Calculated properties

## α-cristobalite SiO2(101) with 2.4 OSiMe3 and 2.4 OH per nm², Cl atom (bonded to Zr; accepting an H bond from O; one of 4 alike) of intact adsorbed ZrCl4, coverage 0.61 per nm²
r2SCAN+rVV10 results
remark: one of several forms of this termination
interatomic distance between bonded Cl and Zr atoms: 2.42 Å
H···acceptor distance of the hydrogen bond accepted from O: 2.52 Å
height relative to the topmost heavy atom of the surface before adsorption: -1.3 Å

## Si(001) with an overlayer of Si4O5N2, Si atom (bonded to 2 O at 1.63 to 1.64 Å and 2 N at 1.71 to 1.75 Å; 3.9 Å from the defect's centre; 1.9 Å into the amorphous Si4O5N2 from the interface) at interstitial H (charge -1; 1.9 Å into the Si from the interface) in a stack
hybrid DFT (HSE06) results
remark: one small model of the interface
ground-state intrinsic atomic orbital charge q_IAO of Si: 1.66 e

## Zr2PdH2 (I4/mmm), r2SCAN structure
r2SCAN with spin–orbit coupling + Boltzmann transport with a constant mean free path results
remark: not checked against measurements
Δρ⊥/ρ0 (orbital, averaged over three axes, Bλ = 100 T·nm): 1.1 %
Δρ⊥/ρ0 (orbital, averaged over three axes, Bλ = 1000 T·nm): 38 %
longitudinal orbital magnetoresistance Δρ/ρ at Bℓ = 100 T nm, averaged over three axes: 0.44 %
longitudinal orbital magnetoresistance Δρ/ρ at Bℓ = 1000 T nm, averaged over three axes: 12 %

## amorphous In-Ga-Zn oxide (In:Ga:Zn = 10:1:1), In atom (bonded to 6 O at 2.05 to 2.28 Å), defect-free, quenched sample 2
HSE06 on r2SCAN geometries results
remark: such values missed their lab check, which had only other elements; a learned potential made the glass
¹¹⁵In C_Q: -340 MHz